Simulation summary

silanol-terminated SiO2 (α-cristobalite, (101) face) with 4.9 single ≡Si–OH sites per nm², C atom (in C12H14Hf; bonded to 3 C and Hf; one of 2 alike) of the adsorbed product of the step O-Hf(MeCp)2(OMe)* + H → O-Hf(MeCp)2* + MeOH (earlier: Hf(MeCp)2Me(OMe) binds at O-H and loses Me as CH4), surface coverage 0.61 nm⁻² by HSE06 ΔSCF on r2SCAN+rVV10 geometries (remark: not checked against measurements; the product may have lower forms) => core-level C 1s binding-energy shift (relative to C bonded to 3 C and Hf in gaseous Hf(MeCp)2Me(OMe)) 0.03 eV
pristine Mo(110), C atom (in C4H4S; bonded to H and 2 C, and to Mo of the surface; C-C 1.43 Å, C-surface Mo 2.59 Å) of reacted thiophene (rearranged), surface coverage 0.89 nm⁻² by PBEsol ΔSCF on r2SCAN+rVV10 geometries (remark: not checked against measurements; other products may be lower) => core-level C 1s binding-energy shift (relative to C bonded to H and 2 C in gaseous thiophene, after adding the adsorbate-free surface's work function) -1.14 eV
bare Ru(0001), C atom (in C3H7Cl2Si; bonded to 2 H and 2 C) of reacted Si(nPr)Cl3 (split into C3H7Cl2Si (on Ru) and Cl (on Ru)), coverage 0.99 per nm² by PBEsol ΔSCF on r2SCAN+rVV10 geometries (remark: not checked against measurements; other products may be lower) => core-level C 1s binding-energy shift (relative to C bonded to 2 H and 2 C in gaseous Si(nPr)Cl3, after adding the adsorbate-free surface's work function) -1.39 eV
bare (100)-oriented silicon surface with asymmetric dimers in a primitive (2×2) pattern, C atom (bonded to 3 H and C) of intact adsorbed EtSH, surface coverage 0.85 nm⁻² by PBEsol ΔSCF on r2SCAN+rVV10 geometries (remark: not checked against measurements; at best metastable, as a reacted form is lower) => shift in carbon 1s binding energy from that of C bonded to 3 H and C in ethyl mercaptan vapor -0.51 eV
pristine Rh(111), C atom (in C6H18N3Sn; bonded to 3 H and N; one of 6 alike) of reacted Sn(NMe2)4 (split into C6H18N3Sn (on Rh) and C2H6N (on Rh)), surface coverage 1.01 nm⁻² by RPBE ΔSCF on r2SCAN+rVV10 geometries (remark: not checked against measurements; other products may be lower) => C 1s BE shift vs. C bonded to 3 H and N in Sn(NMe2)4(g) (WF of adsorbate-free surface added) -0.78 eV
amorphous Al2O3 with 7.2 OH per nm², C atom (in a molecule with no bond to the surface; bonded to 3 F and C) of intact adsorbed CF3COOH, coverage 0.90 per nm² by r2SCAN ΔSCF on r2SCAN+rVV10 geometries (remark: not checked against measurements; one small patch, and a learned potential made the glass; the surface is metastable, as it has a lower form; at best metastable, as a reacted form is lower) => C 1s XPS chemical shift referenced to the C atom bonded to C and 3 F in the free CF3COOH molecule -1.15 eV, initial-state C 1s binding energy shift with respect to C bound to 3 F and another C in gaseous CF3COOH -0.12 eV, final-state contribution to the C 1s core-level shift relative to C bonded to 3 F and C in gas-phase CF3COOH -1.03 eV
hydroxylated monoclinic HfO2(001) surface (7.6 bridging OH/nm²), C atom (in C9H24HfN3; bonded to 2 H, N and C; one of 3 alike) of the adsorbed product of the step O-H* + Hf(NEtMe)4 → O-Hf(NEtMe)3* + HNEtMe, surface coverage 0.95 nm⁻² by r2SCAN ΔSCF on r2SCAN+rVV10 geometries (remark: not checked against measurements; the product may have lower forms) => XPS chemical shift of C 1s vs. C bonded to 2 H, N and C in Hf(NEtMe)4(g) -0.47 eV, initial-state part of the C 1s shift (relative to C bonded to 2 H, N and C in gaseous Hf(NEtMe)4) 0.44 eV, final-state (screening) part of the C 1s shift (relative to C bonded to 2 H, N and C in gaseous Hf(NEtMe)4) -0.91 eV
pristine Ir(111), C atom (in C2H6Si; bonded to 3 H and Si; one of 2 alike) of the adsorbed product of the step SiMe3* → SiMe2* + Me* (earlier: SiMe3(NMe2) dissociates at its bond to NMe2), surface coverage 0.98 nm⁻² by RPBE ΔSCF on r2SCAN+rVV10 geometries (remark: not checked against measurements; the product may have lower forms) => shift in carbon 1s binding energy, after adding the work function of the surface without adsorbate, from that of C bonded to 3 H and one Si in N,N-dimethyltrimethylsilylamine vapour -0.89 eV
pristine RuAl (110) facet, C atom (bonded to H and 2 C; one of 4 alike) of intact adsorbed MgCp2, surface coverage 1.00 nm⁻² by RPBE ΔSCF on r2SCAN+rVV10 geometries (remark: not checked against measurements; partly dissociated, with a bond stretched by over 18%; at best metastable, as a reacted form is lower) => core-level C 1s binding-energy shift (relative to C bonded to H, 2 C and Mg in gaseous MgCp2, after adding the adsorbate-free surface's work function) -1.43 eV
SiO2/4H-SiC(1-100) interface, C atom (bonded to 1 O at 1.53 Å and 3 Si at 1.89 to 1.92 Å; 2.2 Å from the defect's centre; 1.1 Å into the 4H-SiC from the interface) at interstitial H (charge +1; 0.5 Å into the amorphous SiO2 from the interface) in a stack by PBEsol ΔSCF on HSE06 geometries (remark: atoms' shifts narrowly missed their lab check; one small model of the interface) => C 1s BE shift (reference: mean peak position inside defect-free 4H-SiC) 2.54 eV, initial-state component of the C 1s binding-energy shift, referenced to the average peak position inside pristine 4H-SiC 2.27 eV, final-state contribution to the C 1s core-level shift relative to the mean line inside defect-free 4H-SiC 0.27 eV
OH-terminated amorphous InGaZnO4 (6.9 OH nm⁻²), C atom (in CH4AlO; bonded to 3 H and Al) of the adsorbed product of the step O-AlMe2* + H2O → O-AlMe(OH)* + CH4 (earlier: AlMe3 monomer binds at O-H and loses Me as CH4), surface coverage 0.86 nm⁻² by r2SCAN ΔSCF on r2SCAN+rVV10 geometries (remark: not checked against measurements; one small patch, and a learned potential made the glass; the surface is metastable, as it has a lower form; the product may have lower forms) => C 1s binding energy shift relative to C bonded to 3 H and Al in gas-phase trimethylaluminum -1.65 eV, C 1s core-electron binding-energy shift excluding final-state relaxation, relative to C coordinated by 3 H and Al in gas-phase AlMe₃ -0.82 eV, final-state (screening) part of the C 1s shift (relative to C bonded to 3 H and Al in gaseous AlMe3) -0.83 eV
hydroxylated monoclinic ZrO2(-111) surface (4.5 bridging OH/nm²), C atom (in C5HF6O2; bonded to O and 2 C; one of 2 alike) of reacted hexafluoroacetylacetone (enol) (split into C5HF6O2 (on Zr) and H (on O)), surface coverage 0.75 nm⁻² by PBEsol ΔSCF on r2SCAN+rVV10 geometries (remark: not checked against measurements; other products may be lower; less sure, as electrons probably drifted into a level that the hole pulls down) => C 1s binding energy shift relative to C bonded to O and 2 C in gas-phase Hhfac (heavy-atom neighbors at 1.23, 1.43 and 1.54 Å) -1.82 eV
ordered Hf0.5Zr0.5O2 (Pc), C_O-F_O, polar orthorhombic phase, Hf and Zr in alternate (001) planes, charge +1, on the O site with 2 Zr at 2.04 to 2.16 Å and 1 Hf at 2.13 Å and the O site with 2 Hf at 2.04 to 2.13 Å and 1 Zr at 2.17 Å, atom: C with 1 O at 1.60 Å, 2 Zr at 2.15 to 2.17 Å and 2 Hf at 2.28 to 2.77 Å, part of the defect by HSE06 ΔSCF on r2SCAN geometries (remark: such values missed their lab check) => C 1s binding energy minus that of carbon substituting for oxygen in charge state -2 2.82 eV
bare NiSi(010), in the setting Pnma, whose b is the shortest axis, C atom (bonded to H and 2 C, and to Ni of the surface; one of 2 alike) of intact adsorbed CoCp(CO)2, coverage 0.89 per nm² by PBEsol ΔSCF on r2SCAN+rVV10 geometries (remark: not checked against measurements; the thin slab distorts; the surface is metastable, as it has a lower form; partly dissociated, with a bond stretched by over 18%; a bond of the surface opens) => core-level C 1s binding-energy shift (relative to C bonded to H, 2 C and Co in gaseous CoCp(CO)2, after adding the adsorbate-free surface's work function) -2.31 eV
β-Si3N4(0001) (6.0 NH2/nm², 6.0 NH/nm²), C atom (in C7H9Ru; bonded to 3 H and C) of the adsorbed product of the step N-H* + Ru(EtCp)2 → N-Ru(EtCp)* + EtCpH, surface coverage 0.67 nm⁻² by HSE06 ΔSCF on r2SCAN+rVV10 geometries (remark: not checked against measurements; the product may have lower forms) => core-level C 1s binding-energy shift (relative to C bonded to 3 H and C in gaseous Ru(EtCp)2) -1.22 eV
pristine W(110), C atom (in C4H9S; bonded to 2 H and 2 C; one of 2 alike) of reacted BuSH (split into C4H9S (on W) and H (on W)), surface coverage 0.88 nm⁻² by RPBE ΔSCF on r2SCAN+rVV10 geometries (remark: not checked against measurements; other products may be lower) => core-level C 1s binding-energy shift (relative to C bonded to 2 H and 2 C in gaseous BuSH, 1.52 and 1.53 Å from its heavy neighbours, after adding the adsorbate-free surface's work function) -1.15 eV